PET-OMat-S+D3(BJ) (machine-learned potential) predicts that WSSe in P3m1 has a formation enthalpy of -0.75 eV atom⁻¹.